Ni3Sr2 [Immm, #71] by HSE06 → mean atomic volume 21 A^3/atom
As3ScTe6 [R3m, #160] by HSE06+D3(BJ) → mean atomic volume 26 A^3/atom
HfTaSi [P4/nmm] by SOGGA → mean atomic volume 17 A^3/atom
Sc2C [R-3m] by HSE06 → mean atomic volume 18 A^3/atom